Calculated properties

[GFN1-xTB (tight binding)] In6GaAlN8 [P3m1]: G_VRH = 32.97 GPa, Young's modulus (Voigt–Reuss–Hill average) = 87.20 GPa, elastic tensor component C11 = 130.0 GPa, elastic tensor component C12 = 60.41 GPa, elastic tensor component C13 = 52.56 GPa, elastic tensor component C33 = 145.2 GPa
[PET-OMat-S (machine-learned potential)] Ti3MoN2 [C222]: G_VRH = 83.70 GPa, Young's modulus (Voigt–Reuss–Hill average) = 218.2 GPa, highest zone-center phonon frequency of the computed cell = 623.2 1/cm, energy difference ΔE with respect to the Imm2 ordered configuration = -0.623 meV per atom
[rigid-ion Morse (force field)] NiZn2O3 [Cm] (remark: not the ground state): G_VRH = 36.63 GPa, Young's modulus (Voigt–Reuss–Hill average) = 101.6 GPa, highest zone-center phonon frequency of the computed cell = 663.7 1/cm, Poisson's ratio (Hill) = 0.386, speed of sound (longitudinal, polycrystalline) = 5.941 km s⁻¹, transverse sound velocity vt of the polycrystalline aggregate = 2.557 km s⁻¹
[PET-OMAD-S (machine-learned potential)] SnPb2CGe2 [I-4m2]: G_VRH = 20.97 GPa, Young's modulus (Voigt–Reuss–Hill average) = 55.44 GPa, elastic tensor component C11 = 82.58 GPa, elastic tensor component C12 = 30.88 GPa, elastic tensor component C13 = 42.42 GPa, elastic tensor component C33 = 71.12 GPa
[DFT-PBEsol] CaPb2PSb [P3m1]: G_VRH = 15.36 GPa, Young's modulus (Voigt–Reuss–Hill average) = 39.84 GPa, elastic tensor component C11 = 63.21 GPa, elastic tensor component C12 = 26.22 GPa, elastic tensor component C13 = 18.65 GPa, elastic tensor component C33 = 46.23 GPa
[PET-OMat-S (machine-learned potential)] V6PN2 [P-31c]: G_VRH = 99.80 GPa, Young's modulus (Voigt–Reuss–Hill average) = 260.6 GPa, highest zone-center phonon frequency of the computed cell = 615.8 1/cm, energy difference ΔE with respect to the P312 ordered configuration = 6.622 meV per atom
[PET-OMat-S (machine-learned potential)] Ti2HfMoC4 [P2/m]: G_VRH = 183.7 GPa, Young's modulus (Voigt–Reuss–Hill average) = 447.6 GPa, Poisson's ratio (Hill) = 0.218, speed of sound (longitudinal, polycrystalline) = 7.943 km s⁻¹, transverse sound velocity vt of the polycrystalline aggregate = 4.769 km s⁻¹, Debye characteristic temperature from elastic data = 711.7 K
[PET-OMAD-S (machine-learned potential)] TaV2WCN3 [P3m1]: G_VRH = 210.5 GPa, Young's modulus (Voigt–Reuss–Hill average) = 518.1 GPa, elastic tensor component C11 = 548.8 GPa, elastic tensor component C12 = 170.0 GPa, elastic tensor component C13 = 188.7 GPa, elastic tensor component C33 = 718.4 GPa
[MACE-MPA-0 (machine-learned potential)] ScTaCO [P-6m2]: G_VRH = 128.3 GPa, Young's modulus (Voigt–Reuss–Hill average) = 330.2 GPa, elastic tensor component C11 = 463.6 GPa, elastic tensor component C12 = 184.5 GPa, elastic tensor component C13 = 144.7 GPa, elastic tensor component C33 = 452.9 GPa
[PET-OMat-S (machine-learned potential)] Li7VO6 [R3]: G_VRH = 56.85 GPa, Young's modulus (Voigt–Reuss–Hill average) = 141.9 GPa, elastic tensor component C11 = 164.5 GPa, elastic tensor component C12 = 60.47 GPa, elastic tensor component C13 = 58.27 GPa, elastic tensor component C33 = 162.8 GPa
[DFT-PBE] cubic BaSnO3 [Pm-3m]: G_VRH = 86.92 GPa, Young's modulus (Voigt–Reuss–Hill average) = 209.5 GPa, elastic tensor component C11 = 226.2 GPa, elastic tensor component C12 = 64.66 GPa, elastic tensor component C44 = 91.26 GPa [lab value: shear modulus 99.9 GPa (cubic, ceramic), Young's modulus 244 GPa (cubic, ceramic, 298 K, about 95% dense)]
[MACE-MPA-0 (machine-learned potential)] MnPtNi2 [Cmmm] (remark: not the ground state): G_VRH = 84.58 GPa, Young's modulus (Voigt–Reuss–Hill average) = 222.0 GPa, Poisson's ratio (Hill) = 0.312, speed of sound (longitudinal, polycrystalline) = 5.134 km s⁻¹, transverse sound velocity vt of the polycrystalline aggregate = 2.683 km s⁻¹, Debye characteristic temperature from elastic data = 380.2 K
[MACE-MPA-0 (machine-learned potential)] KScHf2O6 [C2/m]: G_VRH = 44.15 GPa, Young's modulus (Voigt–Reuss–Hill average) = 114.3 GPa, Poisson's ratio (Hill) = 0.294, speed of sound (longitudinal, polycrystalline) = 5.239 km s⁻¹, transverse sound velocity vt of the polycrystalline aggregate = 2.828 km s⁻¹, Debye characteristic temperature from elastic data = 371.7 K
[rigid-ion Morse (force field)] MnZnTi2O6 [R3]: G_VRH = 70.45 GPa, Young's modulus (Voigt–Reuss–Hill average) = 183.0 GPa, elastic tensor component C11 = 310.7 GPa, elastic tensor component C12 = 121.7 GPa, elastic tensor component C13 = 71.69 GPa, elastic tensor component C33 = 239.1 GPa
[PBE+D3(BJ)] TiSnS4 [P-3m1]: G_VRH = 26.10 GPa, Young's modulus (Voigt–Reuss–Hill average) = 64.29 GPa, elastic tensor component C11 = 138.9 GPa, elastic tensor component C12 = 32.05 GPa, elastic tensor component C13 = 12.48 GPa
[MACE-MPA-0 (machine-learned potential)] K3Mo2OBr10 [I4/mmm]: G_VRH = 3.83 GPa, Young's modulus (Voigt–Reuss–Hill average) = 10.36 GPa, elastic tensor component C11 = 17.24 GPa, elastic tensor component C12 = 5.17 GPa, elastic tensor component C13 = 10.67 GPa, elastic tensor component C33 = 22.22 GPa